{"compound": "InGaZnO4 in the amorphous state", "system": "O atom (bonded to 1 In and 3 Ga; 2.63 Å from the defect) (the lower in coupling of 2 such) at interstitial H (charge +1; as a hydroxyl; nearest metals Ga at 2.3 Å, In at 2.6 Å, Ga at 2.6 Å, Zn at 2.7 Å and Ga at 2.9 Å)", "method": "LAK on r2SCAN geometries", "remark": "such values missed their lab check; a learned potential made the glass; the sign means little, as η is near 1", "C_Q(¹⁷O) [MHz]": -2.88}